Crystal	Space group	Case	Method	Remark	Result
amorphous indium gallium zinc oxide with an atomic ratio of In:Ga:Zn = 1:1:2	-	In atom (with a share of the trapped electrons; neighbours O at 2.09, 2.23, 2.23 and 2.42 Å; nearest metal Zn at 2.74 Å; 4.04 Å from the defect) at interstitial H (charge -1; as a hydroxyl; nearest metals Zn at 2.2 Å, In at 2.4 Å, Zn at 2.4 Å, Zn at 2.7 Å and Zn at 3.0 Å)	LAK ΔSCF on r2SCAN geometries	not checked against measurements; a learned potential made the glass; it may ionize in a larger cell; metals trap two of the electrons, and in HSE06 such forms are almost never as stable as charge +1; without the cell's charged background, about 0.2 eV higher per unit of positive charge	core-level In 3d binding-energy shift (relative to its element's mean in the defect-free film) -0.70 eV
a-In-Zn-O (cation ratio In:Zn = 2:1)	-	In atom (with a share of the trapped electrons; neighbours O at 2.20, 2.23, 2.25 and 2.28 Å; nearest metal Zn at 2.56 Å; 2.7 Å from the defect) at interstitial H (charge -1; as a hydroxyl; nearest metals Zn at 2.5 Å, Zn at 2.7 Å, In at 2.7 Å, In at 3.0 Å and In at 3.0 Å)	r2SCAN ΔSCF	not checked against measurements; a learned potential made the glass; the structure isn't a minimum in HSE06; it may ionize in a larger cell; metals trap two of the electrons, and in HSE06 such forms are almost never as stable as charge +1; includes a lasting rearrangement of the glass; without the cell's charged background, about 0.2 eV higher per unit of positive charge	core-level In 3d binding-energy shift (relative to its element's mean in the defect-free film) -0.38 eV
amorphous indium gallium zinc oxide with an atomic ratio of In:Ga:Zn = 4:1:1	-	In atom (neighbours O at 2.08, 2.10, 2.14, 2.17 and 2.21 Å; nearest metal Zn at 3.16 Å; 2.41 Å from the defect) at an O vacancy (charge +2; the missing O was bonded to 2 In and 1 Ga; nearest metals Ga at 2.2 Å, In at 2.3 Å, In at 2.4 Å, Zn at 3.0 Å and In at 3.0 Å)	HSE06 ΔSCF on r2SCAN geometries	not checked against measurements; a learned potential made the glass; includes a lasting rearrangement of the glass; without the cell's charged background, about 0.2 eV higher per unit of positive charge	core-level In 3d binding-energy shift (relative to its element's mean in the defect-free film) 0.33 eV
amorphous indium gallium zinc oxide with an atomic ratio of In:Ga:Zn = 3:2:1	-	In atom (neighbours O at 2.09, 2.12, 2.15, 2.24, 2.28 and 2.30 Å; nearest metal Ga at 3.01 Å), quenched sample no. 4, free of defects	LAK ΔSCF on r2SCAN geometries	not checked against measurements; a learned potential made the glass	core-level In 3d binding-energy shift (relative to its element's mean in the defect-free film) -0.17 eV
amorphous In-Ga-Zn oxide (In:Ga:Zn = 10:1:1)	-	In atom (neighbours O at 2.02, 2.11, 2.12, 2.17 and 2.18 Å; nearest metal Zn at 2.92 Å), defect-free, quenched sample 5	LAK ΔSCF on r2SCAN geometries	not checked against measurements; a learned potential made the glass	core-level In 3d binding-energy shift (relative to its element's mean in the defect-free film) -0.05 eV
CuAu-I ordered InGaAs2	P-4m2	S_As–V_In, In and Ga in alternate (001) planes (the real alloy is mostly random), charge -2, atom: In with 1 S at 2.58 Å and 3 As at 2.63 to 2.64 Å, 2.6 Å from the defect	r2SCAN ΔSCF	such values missed their lab check, which had only other elements; one k-point can split like atoms by about 0.3 eV	core-level In 3d binding-energy shift (relative to the perfect crystal) -0.08 eV; initial-state part of the In 3d shift (relative to the perfect crystal) -0.15 eV; final-state (screening) part of the In 3d shift (relative to the perfect crystal) 0.07 eV
a-In-Zn-O (cation ratio In:Zn = 1:5)	-	In atom (with a share of the trapped electrons; neighbours O at 2.12, 2.15 and 2.20 Å; nearest metal Zn at 2.73 Å; 4.56 Å from the defect) at interstitial H (charge -1; as a hydroxyl; nearest metals Zn at 2.4 Å, Zn at 2.6 Å, Zn at 2.7 Å, Zn at 2.9 Å and Zn at 3.0 Å)	r2SCAN ΔSCF	not checked against measurements; a learned potential made the glass; it may ionize in a larger cell; metals trap two of the electrons, and in HSE06 such forms are almost never as stable as charge +1; without the cell's charged background, about 0.2 eV higher per unit of positive charge	core-level In 3d binding-energy shift (relative to its element's mean in the defect-free film) -0.94 eV
amorphous indium gallium zinc oxide with an atomic ratio of In:Ga:Zn = 1:3:6	-	In atom (neighbours O at 2.05, 2.07, 2.13, 2.16 and 2.17 Å; nearest metal Ga at 3.07 Å), quenched sample no. 8, free of defects	HSE06 ΔSCF on r2SCAN geometries	not checked against measurements; a learned potential made the glass	core-level In 3d binding-energy shift (relative to its element's mean in the defect-free film) -0.30 eV
amorphous indium gallium zinc oxide with an atomic ratio of In:Ga:Zn = 3:1:1	-	In atom (with a share of the trapped electrons; neighbours O at 2.11, 2.16, 2.20 and 2.21 Å; nearest metal In at 2.71 Å; 2.74 Å from the defect) at interstitial H (charge -1; as a hydroxyl; nearest metals Zn at 2.4 Å, Zn at 2.7 Å, In at 2.7 Å, In at 2.9 Å and In at 2.9 Å)	HSE06 ΔSCF on r2SCAN geometries	not checked against measurements; a learned potential made the glass; metals trap two of the electrons, and in HSE06 such forms are almost never as stable as charge +1; includes a lasting rearrangement of the glass; without the cell's charged background, about 0.2 eV higher per unit of positive charge	core-level In 3d binding-energy shift (relative to its element's mean in the defect-free film) -0.16 eV
amorphous In-Ga-Zn oxide (In:Ga:Zn = 1:1:4)	-	In atom (with a share of the trapped electrons; neighbours O at 2.10, 2.17, 2.25 and 2.38 Å; nearest metal In at 2.81 Å; 2.42 Å from the defect) at an O vacancy holding one H (charge -1; as H on metal; the missing O was bonded to 1 In, 1 Ga and 2 Zn; nearest metals Ga at 1.9 Å, Zn at 2.1 Å, In at 2.4 Å, Zn at 2.6 Å and In at 3.3 Å)	LAK ΔSCF on r2SCAN geometries	not checked against measurements; a learned potential made the glass; it may ionize in a larger cell; metals trap two of the electrons, and in HSE06 such forms are almost never as stable as charge +1; without the cell's charged background, about 0.2 eV higher per unit of positive charge	core-level In 3d binding-energy shift (relative to its element's mean in the defect-free film) -0.83 eV
a-In-Zn-O (cation ratio In:Zn = 1:3)	-	In atom (with a share of the trapped electrons; neighbours O at 2.21, 2.24 and 2.31 Å; nearest metal Zn at 2.84 Å; 2.73 Å from the defect) at interstitial H (charge -1; as a hydroxyl; nearest metals Zn at 2.3 Å, Zn at 2.4 Å, Zn at 2.4 Å, In at 2.7 Å and Zn at 2.8 Å)	r2SCAN ΔSCF	not checked against measurements; a learned potential made the glass; it may ionize in a larger cell; metals trap two of the electrons, and in HSE06 such forms are almost never as stable as charge +1; includes a lasting rearrangement of the glass; without the cell's charged background, about 0.2 eV higher per unit of positive charge	core-level In 3d binding-energy shift (relative to its element's mean in the defect-free film) -0.57 eV
a-In-Ga-O (cation ratio In:Ga = 2:1)	-	In atom (with a share of the trapped electrons; neighbours O at 2.05, 2.20, 2.28 and 2.52 Å; nearest metal In at 2.97 Å; 1.61 Å from the defect) at an O vacancy with one H 4.1 Å away (charge -1; as H on metal; the missing O was bonded to 1 In and 2 Ga; the metals nearest to the vacant site are In at 1.6 Å, In at 1.6 Å, In at 2.9 Å, In at 3.2 Å and Ga at 3.5 Å)	LAK ΔSCF on r2SCAN geometries	not checked against measurements; a learned potential made the glass; metals trap two of the electrons, and in HSE06 such forms are almost never as stable as charge +1; without the cell's charged background, about 0.2 eV higher per unit of positive charge	core-level In 3d binding-energy shift (relative to its element's mean in the defect-free film) -0.24 eV